Compound & Space group & Case & Theory & Relative contribution of polar optical phonons to hole scattering in the pure crystal at 600 K [%] & Hole POP scattering rate at 600 K (undoped crystal) [per ps] & AMSET electrical conductivity at 600 K for a hole concentration of 10¹⁹ cm⁻³ [S/cm] & S (AMSET, p = 10¹⁹ cm⁻³, T = 600 K) [uV/K] \\
\hline
BiAsTe$_3$ & R3m, rhombohedral & temperature: 600, bands: hse06, carriers: holes, doping: 19 & AMSET without the carriers' screening of phonons (r²SCAN's bands fitted to HSE06's, with spin-orbit coupling) & 80 & 77.0 & 163 & 138 \\